r2SCAN+rVV10//rev-vdW-DF2 gives atomic O adsorbed on Ru(0001) precovered with 2.5 acac per nm² (1.59 nm² cell, acac: acetylacetonate) (remark: the same calculation in rev-vdW-DF2 missed its lab check on clean surfaces) a formation energy with H2O(g) and H2(g) as reference states of -0.54 eV.
HISS gives F_i in a-In-Ga-Zn-O (In:Ga:Zn = 2:2:1) (fluoride site in the -1 state, cation–F distances 2.18 Å (In), 2.22 Å (Ga), 2.46 Å (In), EF at the CB edge, vs. ½F2) (remark: a learned potential made the glass; not checked against measurements; one site in one model) a charged-state formation energy (q = -1) of -3.79 eV.
optB88-vdW//rev-vdW-DF2 predicts that adsorbed cyclo[C(CHCH)CHCHCHCH] on the Al-terminated RuAl(100) surface (remark: the same calculation in rev-vdW-DF2 missed its lab check) has a formation energy with CH4(g) and H2(g) as reference states of 7.06 eV.
HSE06 gives missing O atom near the interface of an Al2O3 film on Si(001) (3.8 Å into the amorphous Al2O3 from interface 2, the lower (001) face of Si against Al2O3, at a site bonded to 3 Al, Fermi level at the VBM of Si, against O2 molecules) (remark: one site in one model; includes a wider rearrangement of the stack; not checked against measurements) a ΔHf (q = 0) of 5.88 eV.
DD-PBE0 gives the F_O defect in amorphous InGaZnO4 with a low mass density of 5.24 g cm⁻³ (oxygen position formerly bound to zinc (2.00 Å) and indium (2.04, 2.05 Å), electron chemical potential at the CBM, atomic references ½F2 and ½O2) (remark: a learned potential made the glass; not checked against measurements; one site in one model) a charged-state formation energy (q = +1) of -0.57 eV and a charged-state formation energy (q = -1) of -0.51 eV.
DD-PBE0 predicts that a substitutional nitrogen impurity (N_O) in an amorphous oxide of In and Ga in the atomic ratio 1:5 (site: O, original coordination: 3 Ga (1.84, 1.90, 1.98 Å), Fermi level: CBM, reference states: ½N2 and ½O2) (remark: a learned potential made the glass; not checked against measurements, and a related check on crystals missed; one site in one model) has a charged-state formation energy (q = +1) of 5.96 eV.
rev-vdW-DF2 gives Al3Sc(111) slab with Al/Sc termination carrying adsorbed Al(CH3CH(CH2)CH3)2 (remark: this method missed its lab check) a ΔEf (vs. Al(s), CH4(g), H2(g)) of 3.76 eV.
RPBE//rev-vdW-DF2 gives Cp adsorbed on Mo(321) (remark: the same calculation in rev-vdW-DF2 missed its lab check) a formation energy with CH4(g) and H2(g) as reference states of 4.66 eV.
HSE06 predicts that a substitutional nitrogen impurity (N_O) in an amorphous oxide of Ga and Zn in the atomic ratio 5:1 (site: O, original coordination: 3 Ga (1.79, 1.88, 1.91 Å), Fermi level: CBM, reference states: ½N2 and ½O2) (remark: a learned potential made the glass; not checked against measurements, and a related check on crystals missed; one site in one model) has a charged-state formation energy (q = +1) of 6.53 eV and a charged-state formation energy (q = -1) of 2.83 eV.
optB88-vdW//rev-vdW-DF2 predicts that cyclo[CCCHCHCH] adsorbed on Al/Rh-terminated RhAl(110) (remark: the same calculation in rev-vdW-DF2 missed its lab check) has a formation energy with CH4(g) and H2(g) as reference states of 6.17 eV.
HISS gives V_O near the a-HfO2/a-InGaZn4O7 interface (site with 1 Ga, 1 In and 2 Zn neighbors in amorphous InGaZn4O7, 2.0 Å away from interface 2, electron chemical potential at the a-InGaZn4O7 VBM, with respect to O2 molecules) (remark: one site in one model; includes a wider rearrangement of the stack; not checked against measurements) a ΔHf (q = 0) of 4.15 eV.
optB88-vdW//rev-vdW-DF2 gives H adatom on the Rh(111) surface with an initial CH2CHCH2 areal density of 3.0 nm⁻² (1.01 nm² surface supercell) (remark: the same calculation in rev-vdW-DF2 missed its lab check on clean surfaces) a formation energy E_f with respect to gaseous H2 of -0.43 eV and an adsorption energy penalty vs. the clean surface (positive = weaker binding) of 0.03 eV.
rev-vdW-DF2 predicts that CH3N(CH2)CH3 adsorbed on Al-terminated Al3Ti(110) (remark: this method missed its lab check) has a ΔE_form with CH4, NH3 and H2 gases as the energy reference of 2.02 eV.
HISS gives a substitutional nitrogen impurity (N_O) in an amorphous oxide of Ga and Zn in the atomic ratio 2:1 (site: O, original coordination: 3 Ga (1.87, 1.90, 1.94 Å), Fermi level: CBM, reference states: ½N2 and ½O2) (remark: a learned potential made the glass; not checked against measurements, and a related check on crystals missed; a single hole may be bound too weakly; one site in one model) a charged-state formation energy (q = 0) of 4.41 eV.
r2SCAN+rVV10//rev-vdW-DF2 gives Al adatom on the Ir(111) surface with an initial Al areal density of 11.6 nm⁻² (1.03 nm² surface supercell) (remark: the same calculation in rev-vdW-DF2 missed its lab check on clean surfaces; the surface itself rearranges; the layer rearranges into a higher form than its reference, and a lower one may exist; the search may have missed a lower arrangement of the layer) an E_form relative to bulk Al of -0.63 eV and an adsorption energy penalty vs. the clean surface (positive = weaker binding) of 0.66 eV.
r2SCAN+rVV10//rev-vdW-DF2 gives AlH(CH3) adsorbed on Al-terminated Al3Ta(110) (remark: the same calculation in rev-vdW-DF2 missed its lab check) an energy of formation from Al(s) and CH4(g) of 0.01 eV.